Ir (Fm-3m), free-standing 0.77 nm thick (100) film, 4 atomic layers, with 6.7 O atoms/nm² adsorbed in an ordered layer on the top face, 300 K, current along [011]
functional: RPBE on rescaled r2SCAN geometries
remark: not checked against measurements
ballistic electrical conductance per unit transverse length: 12.9 G₀/nm
ballistic conductance normalised to cross-sectional area: 1.28 ×10¹⁵ S/m²
conductance per unit cross section relative to bulk in the ballistic limit: 0.643
σ/σ$_{bulk}$ in the constant relaxation time approximation with τ = τ$_{bulk}$: 0.381
ballistic conductance relative to the clean film along the same crystal direction: 0.586